{"compound": "α-alumina", "system": "nearest-neighbor Zn_Al–Hᵢ pair, charge +1, spin 1/2, about C1 symmetry, nucleus: O with 4 Al at 1.88 to 2.04 Å, 2.45 Å from the atom with the most spin", "method": "PBEsol on HSE06 geometries", "isotropic hyperfine parameter a for ¹⁷O [MHz]": -13.1, "¹⁷O anisotropic hfi parameter (A∥ − a)/2 [MHz]": -28.8, "¹⁷O nuclear quadrupole coupling e²Qq/h [MHz]": -1.31, "atomic spin population (Voronoi partitioning) [electrons]": 0.179}
{"compound": "monoclinic ZrO2", "space_group": "P21/c", "system": "interstitial Mo", "method": "DFT (r2SCAN)", "nearest-neighbor Mo-O distance (charge state -1) [Å]": 2.12}
{"compound": "amorphous In-Ga-Zn oxide (In:Ga:Zn = 5:1:6)", "system": "O atom (bonded to 2 In and 1 Zn; 3.76 Å from the defect) at an O vacancy (charge 0; the missing O was bonded to 3 In and 1 Zn; nearest metals Zn at 1.6 Å, In at 2.1 Å, In at 2.3 Å, In at 2.8 Å and In at 2.9 Å)", "method": "DFT (r2SCAN)", "remark": "not checked against measurements; a learned potential made the glass; with the core hole its sign may differ", "initial-state O 1s core-level shift (CLS) from the mean O binding energy in the defect-free film [eV]": -0.42, "initial-state O 1s core-level shift (CLS) from the same atom's binding energy in the pristine structure [eV]": -0.02}
{"compound": "diamond-cubic germanium", "system": "Tiᵢ, at the measured lattice, charge +1, spin 3/2, about Td symmetry, nucleus: Ge with 4 Ge at 2.45 Å, 8.49 Å from the atom with the most spin, mean of 12 alike", "method": "hybrid DFT (HSE06)", "atomic spin population (Voronoi partitioning) [electrons]": 0.001}